Task: estimate the HSE06 result for InK₄NaS₄ in I222, orthorhombic.
Answer: calculated min. direct gap 3.56 eV and calculated band-gap energy (incl. SOC) 3.54 eV

Task: estimate the r2SCAN+rVV10 result for LiTlAgInS4 in I-4.
Answer: calculated min. direct gap 1.02 eV

Q: What does HSE06 give for BiCs₃O₃ in P2₁3, cubic?
A: The calculated min. direct gap is 4.25 eV.

Task: estimate the r2SCAN+rVV10 result for Tb2Se3 in Fddd (remark: 4f levels left out).
Answer: calculated min. direct gap 1.59 eV